Task: estimate the HSE06 on r2SCAN geometries result for a Ga atom (with a share of the trapped electrons; neighbours O at 1.90, 1.95 and 1.95 Å; nearest metal Ga at 2.50 Å; 1.09 Å from the defect) at an O vacancy holding one H (charge -1; as H on metal; the missing O was bonded to 2 Ga and 2 Zn; nearest metals Ga at 1.1 Å, Ga at 1.7 Å, Zn at 2.5 Å, Ga at 3.2 Å and Zn at 3.4 Å) in amorphous Ga-Zn oxide (Ga:Zn = 2:1) (remark: such values missed their lab check; a learned potential made the glass; metals trap two of the electrons, and in HSE06 such forms are almost never as stable as charge +1; includes a lasting rearrangement of the glass).
Answer: ⁷¹Ga QCC (C_Q) -27.0 MHz and quadrupolar asymmetry parameter η<sub>Q</sub> 0.61

Q: What does r²SCAN give for an O atom (bonded to 2 Ga and 1 Zn; 3.61 Å from the defect) at an O vacancy (charge +2; the missing O was bonded to 1 In and 2 Ga; nearest metals Ga at 2.6 Å, In at 2.7 Å, Ga at 2.8 Å, Zn at 3.3 Å and Ga at 3.3 Å) in amorphous In-Ga-Zn-O (In:Ga:Zn = 2:1:2) (remark: not checked against measurements; a learned potential made the glass; without the cell's charged background, about 0.2 eV higher per unit of positive charge; with the core hole its sign may differ)?
A: The O 1s BE shift (initial state only) vs. mean O BE of the defect-free film is -0.03 eV and the initial-state oxygen 1s core-electron binding energy minus that of the same atom without the defect is 0.32 eV.

Task: estimate the r2SCAN+rVV10 on rescaled rev-vdW-DF2 geometries result for Cu in place of one Mo atom 4.6 Å below the Mo(100) surface (remark: the same calculation in rev-vdW-DF2 missed its lab check on pure metals).
Answer: energy to replace one molybdenum atom with copper using the elemental solids as reservoirs 1.40 eV

Q: What does r2SCAN+rVV10 give for the reaction BH* → B* + H* (decomposition of an adsorbed fragment; the group's H moves to a surface Ge atom that is three or more bonds from its site) bridging neighbouring atoms of two dimers in one row (Ge and Ge) on Ge-terminated Si(001)-(2×1), clean apart from the reaction site, with Ge as the top atomic layer (surface supercell of 2.36 nm²) (remark: the reference surface relaxed to a lower form; the surface rearranged as it relaxed)?
A: The E<sub>ZPE</sub>(TS) − E<sub>ZPE</sub>(initial state) is -0.13 eV.

Q: What does r2SCAN-D4/SMD//B3LYP-D4 give for Ti-N scission by H<sub>2</sub>SO<sub>4</sub> at an oxidized Ti nitride surface (aqueous, cluster model Ti(OH)<sub>3</sub>-NHTi(OH)<sub>3</sub>) (via initial addition of the incoming ligand to the metal, 1 M etchant as a preformed complex, 3 added explicit waters) (remark: this method missed its lab check; includes the metal's uptake of water; the metal may hold too few waters; forms with a further bridge, which can be much lower, were left out)?
A: The Gibbs free energy of association of the separated reactants into the reactant complex at 25 °C is -62.6 kJ mol⁻¹, the Gibbs free energy of the first transition state (Ti-O bond formation) relative to the separated reactants at 25 °C is -54.9 kJ mol⁻¹, the G(first intermediate) − G(separated reactants) at 25 °C (intermediate with the bond intact and a new non-water group on the metal) is -94.6 kJ mol⁻¹, the relative free energy of TS2 at 25 °C (Ti-O bond formation, separated reactants taken as zero) is -70.9 kJ mol⁻¹, the ΔG of the second intermediate vs. separated reactants (bond intact, new ligand other than H2O on the metal, 25 °C) is -96.8 kJ mol⁻¹ and the free energy of the product complex with respect to the isolated reactants at 25 °C is -143.5 kJ mol⁻¹.

Q: What does r2SCAN+rVV10 give for wurtzite GaN with Mg on 8.33% of the cation sites and Si on 8.33% of the cation sites (stress-free, one quasi-random Ga40Mg4Si4N48 cell)?
A: The mean BEC of N perpendicular to c is -2.61 e and the average cc component of the Born effective charge tensor of N is -2.74 e.

Q: What does r2SCAN on HSE06 geometries give for V<sub>Si</sub> in zircon-type HfSiO<sub>4</sub> (charge -3, spin 1/2, about Cs symmetry, nucleus: Hf with 8 O at 2.05 to 2.26 Å, 2.05 Å from the atom with the most spin) (remark: this charge is never the stable one)?
A: The Voronoi spin population of the atom is -0.005 electrons.

Q: What does rev-vdW-DF2 give for B in place of one Si atom 0.6 Å below the Si-terminated C54-TiSi2(111) surface (axes a < b < c) (remark: this method missed its lab check on pure metals; the clean surface is partly reconstructed)?
A: The ΔE for host + BH<sub>3</sub>(g) → host with B in place of one Si + 3/2 H<sub>2</sub>(g) + Si(s) is -0.17 eV and the E<sub>seg</sub> (vs. equivalent site 4.4 Å deep, negative when this site is preferred) is -0.48 eV.

Task: estimate the HSE06 on r2SCAN geometries result for a Zn atom (neighbours O at 1.99, 2.00, 2.07 and 2.16 Å; H at 1.87 Å; nearest metal Zn at 2.99 Å; 1.87 Å from the defect) at an O vacancy holding two H (charge +1; as two H on metals; the missing O was bonded to 2 In and 2 Zn; nearest metals Zn at 2.0 Å, In at 2.0 Å, Zn at 2.2 Å, In at 2.9 Å and Ga at 3.0 Å) in amorphous In-Ga-Zn-O (In:Ga:Zn = 1:1:4) (remark: a learned potential made the glass; the structure isn't a minimum in HSE06; the isotropic part lacks core polarization; this form is never the stable one in HSE06).
Answer: isotropic value of the ⁶⁷Zn hyperfine A tensor -19.1 MHz, smallest-magnitude principal value of the ⁶⁷Zn hyperfine tensor -8.0 MHz, ⁶⁷Zn hyperfine coupling A<sub>yy</sub> (intermediate-magnitude principal value) -21.8 MHz and ⁶⁷Zn HFC tensor principal value of greatest magnitude -27.4 MHz

Task: estimate the r2SCAN molecular dynamics result for one impact of a neutral 25 eV H atom on rearranged form of amorphous SiO2 with F (incident along the normal, aimed at a point 0.1 Å from the highest Si atom, on a line that passes 0.89 Å from F 0.8 Å above the top and 0.10 Å from Si 0.4 Å below the top, slab at 0 K) (remark: one trajectory, not a mean; a learned potential made the glass).
Answer: maximum depth d<sub>max</sub> of H below the topmost host atom (negative above it) -0.26 Å, projectile–F d<sub>min</sub> over the whole run 0.95 Å, projectile–O d<sub>min</sub> over the whole run 1.45 Å, projectile–Si d<sub>min</sub> over the whole run 0.78 Å, energy of the most energetic O recoil in the target 0.45 eV and energy of the most energetic Si recoil in the target 1.69 eV

Task: estimate the r²SCAN result for oxygen interstitial in a-In<sub>2</sub>O<sub>3</sub> (at a site where it rests at charge 0 as a peroxide ion, with O bonded to In at 2.20 Å, In at 2.49 Å, In at 2.58 Å, In at 2.65 Å, and O bonded to In at 2.21 Å, In at 2.27 Å, In at 2.31 Å) (remark: a learned potential made the glass; not checked against measurements, and a related check on crystals missed; the RPA puts such levels lower in energy; one site in one model).
Answer: trap depth E<sub>c</sub> − E<sub>t</sub> (2−/0) -0.04 eV

Q: What does r2SCAN on HSE06 geometries give for Co<sub>Si</sub> in 4H-SiC (4H polytype, charge -1, spin 2, on the hexagonal site of Si, about Cs symmetry, nucleus: Si with 4 C at 1.84 to 1.90 Å, 3.08 Å from the atom with the most spin) (remark: the ground state is unsure; the isotropic part lacks core polarization)?
A: The ²⁹Si a<sub>iso</sub> is -3.14 MHz and the ²⁹Si anisotropic hyperfine parameter b (with A∥ = a + 2b) is -0.77 MHz.